Calculated properties

## hexagonal MoSi2, +2.4% uniaxial strain along [1-100], other dimensions held
PBEsol results
average nearest-neighbor distance ⟨dNN⟩: 2.557 Å
min. Mo–1NN distance: 2.567 Å
largest Mo–ligand distance in the first coordination shell: 2.730 Å

## monoclinic ZrPtNi2Si4 (space group No. 6), +4.5% shear strain between [010] and [001]
r2SCAN results
average nearest-neighbor distance ⟨dNN⟩: 2.357 Å
min. Si–1NN distance: 2.251 Å
largest Si–ligand distance in the first coordination shell: 2.866 Å

## tetragonal WSeO6 (space group No. 99)
PBEsol results
average nearest-neighbor distance ⟨dNN⟩: 1.726 Å
cell parameter a: 5.079 Å
average Se-site bond length (5 nearest neighbors): 1.735 Å

## MoS2, sheet, +1.2% biaxial strain in its plane
PBE results
average nearest-neighbor distance ⟨dNN⟩: 2.421 Å
separation of the outermost nuclei along the surface normal: 3.101 Å
min. S–1NN distance: 2.421 Å
largest S–ligand distance in the first coordination shell: 2.421 Å

## cubic TiO2 (space group No. 227), -2.25% biaxial strain in the (110) plane, other dimensions held
PBEsol results
average nearest-neighbor distance ⟨dNN⟩: 1.779 Å
min. O–1NN distance: 1.777 Å
largest O–ligand distance in the first coordination shell: 1.782 Å

## orthorhombic YScAlN3 (space group No. 44), on the lattice of YScGaN3
r2SCAN results
average nearest-neighbor distance ⟨dNN⟩: 2.185 Å
average Al-site bond length (6 nearest neighbors): 2.221 Å

## h-BN, +2% biaxial strain in the (0001) plane, other dimensions held
rev-vdW-DF2 results
average nearest-neighbor distance ⟨dNN⟩: 1.478 Å
min. B–1NN distance: 1.478 Å
largest B–ligand distance in the first coordination shell: 1.478 Å

## orthorhombic In4AlP2Sb3 (space group No. 44), +1% biaxial strain in the (001) plane, other dimensions held
r2SCAN results
average nearest-neighbor distance ⟨dNN⟩: 2.679 Å
min. Al–1NN distance: 2.506 Å
largest Al–ligand distance in the first coordination shell: 2.684 Å

## orthorhombic Mg3CoF8 (space group No. 65), +2% biaxial strain in the (100) plane, other dimensions held
PBEsol results
average nearest-neighbor distance ⟨dNN⟩: 2.012 Å
min. F–1NN distance: 1.994 Å
largest F–ligand distance in the first coordination shell: 2.077 Å

## monoclinic WMo3S8 (space group No. 8), +2% uniaxial strain along [010], other dimensions held
PBE+D3(BJ) results
average nearest-neighbor distance ⟨dNN⟩: 2.399 Å
min. W–1NN distance: 2.397 Å
largest W–ligand distance in the first coordination shell: 2.416 Å

## tetragonal Cs2SnICl5 (space group No. 107), +3% biaxial strain in the (100) plane, other dimensions held
PBE results
average nearest-neighbor distance ⟨dNN⟩: 2.849 Å
min. Cl–1NN distance: 2.469 Å
largest Cl–ligand distance in the first coordination shell: 2.494 Å

## LaSe (space group Fm-3m), on the lattice of LaS
PBEsol results
average nearest-neighbor distance ⟨dNN⟩: 2.903 Å
average Se-site bond length (6 nearest neighbors): 2.903 Å

## orthorhombic Sn3SSe2 (space group No. 71), on the lattice of Pb3SSe2
PBE results
average nearest-neighbor distance ⟨dNN⟩: 3.047 Å
average Sn-site bond length (6 nearest neighbors): 3.075 Å

## GeSSe, sheet, -3% biaxial strain in its plane
PBE results
remark: doubtful: the k-mesh, or the interpolation on it, may be too coarse
average nearest-neighbor distance ⟨dNN⟩: 2.464 Å
separation of the outermost nuclei along the surface normal: 3.001 Å
largest Ge–ligand distance in the first coordination shell: 2.552 Å

## HfTiSe2Te2, sheet, on the lattice of HfZrSe2Te2
PBE results
average nearest-neighbor distance ⟨dNN⟩: 2.692 Å
separation of the outermost nuclei along the surface normal: 3.247 Å
average Ti-site bond length (6 nearest neighbors): 2.723 Å

## SnZnTe2, sheet, -1.5% biaxial strain in its plane
PBEsol results
average nearest-neighbor distance ⟨dNN⟩: 2.673 Å
separation of the outermost nuclei along the surface normal: 5.112 Å
min. Sn–1NN distance: 2.713 Å
largest Sn–ligand distance in the first coordination shell: 2.910 Å